Simulation summary

According to RPBE, the (101) surface of orthorhombic cobalt nickel germanide (CoNiGe2) (Pmn2_1) has an adsorption energy of H by RPBE of -0.17 eV.